## Cu<sub>2</sub>ZnTiSe<sub>4</sub> (I-4)
r2SCAN results
magnetization M: 0.00 μ_B/atom

## monoclinic Pt₃TbGe₄ (#12)
r2SCAN results
remark: 4f moments left out
magnetization M: 0.00 μ_B/atom

## double perovskite barium lutetium tantalate
an optimally tuned hybrid with spin-orbit coupling results
calculated E<sub>gap</sub>: 5.63 eV

## delafossite AgFeO2 (R-3m)
r2SCAN results
magnetization M: 0.00 μ_B/atom